Computed values

| compound | symmetry | functional | ΔH_mix relative to RuRhFe2P4 (Pm) and RuRhCr2P4 (Pm) [meV atom⁻¹] | ν_VRH | speed of sound (longitudinal, polycrystalline) [km/s] | transverse sound velocity vt of the polycrystalline aggregate [km/s] | ΘD (elastic) [K] |
|---|---|---|---|---|---|---|---|
| RuRhCrFeP4 | Pm | PBEsol | 8.479 | 0.287 | 7.019 | 3.834 | 551.5 |